Simulation summary

Task: estimate the r2SCAN result for ZnO doped to 10^15.4 cm⁻³ with lithium and grown at 600 °C in 10^0 bar of hydrogen with the anion chemical potential a fraction 1 of the way from the anion-poor to the anion-rich limit (remark: hydrogen from H2 or its compound with the anion, whichever gives it the lower chemical potential).
Answer: Fermi level at 300 K 0.276 eV, decimal logarithm of the solubility in atoms per cubic centimetre 20.33 and supersaturation expressed as a chemical potential difference -1.36 eV